Calculated properties

Within N12, a (1 0 0)-oriented TaRuCu2 surface [I4/mmm] (5.4 Å slab) (remark: doubtful: it includes the strain energy of another functional's geometry) is found to have a surface energy of 2.76 J/m2.

Within r²SCAN, the Ta_Mo defect in HfZr2MoC4 [R3m] (1/4 substitution) is found to have a lattice constant a of 3.255 Å, a lattice constant c of 31.91 Å, a mean distance from the doped site to its 6 nearest neighbours of 2.238 Å and a change in volume per atom of 0.494 %.